RPBE//rev-vdW-DF2 run on Rh(CH3)(PF3)2(a) → Rh(PF3)2(a) + CH3(a) on the rhodium (100) surface (remark: this method puts whole depositions too far uphill; a bond is so stretched that an adsorbate may be little more than its pieces; a ligand is bound by another atom than usual) finished: ΔE_r (each adsorbed species calculated separately) = 0.15 eV